K2TeBr6 in #128
functional: r²SCAN+rVV10
calculated density: 3.85 g/cc

La2TiPd3Sn4 in P-4m2
functional: r2SCAN
calculated density: 8.05 g/cc

HfPbF6 in #67
functional: r2SCAN
calculated density: 7.42 g/cc

C6H4Cl2N2NiS in Pmma
functional: r²SCAN+rVV10
calculated density: 2.28 g/cc

La3BCCl3 in P21/m
functional: r2SCAN
calculated density: 5.15 g/cc

Au2CaSiTe4 in #23
functional: r²SCAN+rVV10
calculated density: 6.60 g/cc

Sr2CuWO6 in C2/m
functional: r2SCAN
calculated density: 6.88 g/cc

CrZnO4 in #12
functional: r2SCAN
calculated density: 4.10 g/cc

W2SrO6 in #12
functional: r²SCAN+U
calculated density: 7.07 g/cc

Co2Si3 in P-4c2
functional: r2SCAN
calculated density: 5.63 g/cc

NbYO4 in #12
functional: r2SCAN
calculated density: 4.45 g/cc
experiment: NbYO4 (β-fergusonite, C2/c): density 5.57 g/cm³ (calculated from cell)

Pt2Ru2Ni in #139
functional: r2SCAN
calculated density: 15.8 g/cc

CoPt(NH3)4(C2O4)2·4H2O in #23
functional: r²SCAN+U+rVV10
calculated density: 2.51 g/cc

BiNi2La5 in #140
functional: r2SCAN
remark: elastically unstable
calculated density: 7.31 g/cc

SnScF5 in #15
functional: r2SCAN
calculated density: 3.81 g/cc

AlPd2Ce in #62
functional: r2SCAN
calculated density: 8.10 g/cc

MgSrBa2 in #99
functional: r2SCAN
calculated density: 3.06 g/cc

AgInMo2O8 in P-3m1
functional: r2SCAN
calculated density: 4.70 g/cc

C12H14AgF6N6P in #15
functional: r²SCAN+rVV10
calculated density: 2.21 g/cc

C6H21Cl3N2 in P21
functional: r²SCAN+rVV10
calculated density: 1.26 g/cc

La4NiO8 in Cmmm
functional: r²SCAN+U
calculated density: 6.87 g/cc

IrPdAl2 in P4/mmm
functional: r2SCAN
remark: elastically unstable
calculated density: 10.6 g/cc

SnGaRh3Ca in #187
functional: r2SCAN
calculated density: 8.04 g/cc

TiCrLaO6 in #163
functional: r²SCAN+U
calculated density: 4.89 g/cc

Sn3InCu4La2 in #115
functional: r2SCAN
calculated density: 7.79 g/cc

TiZr3Pb4O12 in #107
functional: r2SCAN
calculated density: 7.85 g/cc

BaOsF6 in R-3
functional: r2SCAN
calculated density: 6.39 g/cc

CrAgO4 in #63
functional: r2SCAN
calculated density: 4.43 g/cc

Ba2HfTiS6 in R-3m
functional: r2SCAN
calculated density: 4.77 g/cc

Zr2Sc6O in #12
functional: r2SCAN
calculated density: 4.05 g/cc

Co2BaSbF8 in #2
functional: r²SCAN+U
calculated density: 4.73 g/cc

SrAgZn2F8 in I-4
functional: r2SCAN
calculated density: 4.95 g/cc